First-principles data

MS-PBEl predicts that a (100)-oriented surface of Sr-Ca-Au compound Sr₂CaAu₂ (P4/mbm, No. 127) (12.1-Å-thick slab) has a work function of 2.54 eV.
SCAN+rVV10 predicts that a RhAsP(110) slab (P2₁/c, No. 14) (8.0-Å-thick slab) has a work function of 4.77 eV.
r2SCAN+SOC gives a (112̄0)-oriented surface of Nb-W-Mo compound Nb₂W₃Mo₄ (P3̄m1, No. 164) (8.9-Å-thick slab) a work function of 4.58 eV.
optPBE-vdW predicts that a (100)-oriented film of Ni-Ag-Zn compound NiAgZn₄ (approximately 13 Å in thickness, {001}-oriented with respect to the parent tetragonal axes) has a work function of 3.93 eV.
DFT-r2SCAN gives a (110)-oriented surface of Ba-Sr-Pd compound BaSr₂Pd₂ (Cmc2₁, No. 36) (13.2-Å-thick slab) a work function of 2.52 eV.
DFT-r2SCAN gives a (101)-oriented surface of hafnium germanide Hf₂Ge (I4/mcm, No. 140) (6.1-Å-thick slab) a work function of 3.41 eV.
EV93 gives a (010)-oriented film of V-W-Cr compound V₃W₃Cr₂ (~8 Å slab cut parallel to {110} of the tetragonal parent structure, with Ta occupying the outermost V sites) a work function of 4.31 eV.
optB88-vdW gives a (112̄0)-oriented surface of Ag-Cu-Al compound Ag₂Cu₄Al (R3m, No. 160) (6.8-Å-thick slab) a work function of 4.25 eV.
TASK predicts that a (100)-oriented surface of calcium iridium boride CaIrB (C2/m, No. 12) (10.4-Å-thick slab) has a work function of 3.64 eV.
WC predicts that a (010)-oriented surface of Sc-Bi compound Sc₅Bi (Cmmm, No. 65) (20.9-Å-thick slab) has a work function of 2.74 eV.
DFT-HSE06 gives a (010)-oriented surface of Zr-Ti-Nb compound ZrTi₂Nb₆ (C2/m, No. 12) (9.2-Å-thick slab) a work function of 4.45 eV.
HSEsol gives a (100)-oriented surface of yttrium nitride Y₄N₃ (I4/mmm, No. 139) (4.9-Å-thick slab) a work function of 2.34 eV.
N12 gives a (110)-oriented surface of Mg-Ag-Sn compound MgAgSn (I4/mmm, No. 139) (4.5-Å-thick slab) (remark: doubtful) a work function of 3.70 eV.
DFT-r2SCAN gives a (100)-oriented surface of Zr-Rh-Au compound Zr₂Rh₂Au (P4/mbm, No. 127) (11.0-Å-thick slab) (remark: doubtful: the cells may differ in a second way, such as a distortion that only some of them made, so their differences needn't come from the stated change) a work function of 3.67 eV.
DFT-HSE06 gives a (100)-oriented surface of La-Cu compound La₃Cu (Pnma, No. 62) (10.5-Å-thick slab) a work function of 2.91 eV.
DFT (LDA) predicts that a (010)-oriented surface of iridium boride Ir₃B₂ (Fdd2, No. 43) (6.0-Å-thick slab) has a work function of 5.49 eV.
DFT-PBEsol gives a (100)-oriented surface of lanthanum hafnium arsenide La₄HfAs₅ (I4, No. 79) (14.1-Å-thick slab) a work function of 3.36 eV.
DFT-PBEsol gives a (110)-oriented surface of Ru-Co-Cu-Al compound Ru₂CoCuAl₂ (P4/mmm, No. 123) (8.2-Å-thick slab) a work function of 4.86 eV.
DFT-HSE06 gives a (101̄0)-oriented surface of Nb-Co-Sn compound Nb₂Co₃Sn (P6₃/mmc, No. 194) (12.9-Å-thick slab) a work function of 4.21 eV.
r2SCAN+SOC gives a (010)-oriented surface of Ta-V-Mo compound Ta₃V₂Mo₃ (Immm, No. 71) (11.2-Å-thick slab) a work function of 4.76 eV.
DFT-r2SCAN gives the (100) surface of LaInO (P4/nmm) (10.1 Å film) a work function of 2.23 eV.
DFT-PBEsol predicts that a (100)-oriented surface of zirconium cobalt germanide ZrCoGe (Pnma, No. 62) (13.0-Å-thick slab) has a work function of 4.69 eV.
WC gives the (10-10) surface of Sr2Ni4GeSi (P-3m1) (7.0 Å film) a work function of 2.60 eV.
SOGGA predicts that the (100) surface of Pt2CuAl (I4/mmm) (9.9 Å film) has a work function of 4.94 eV.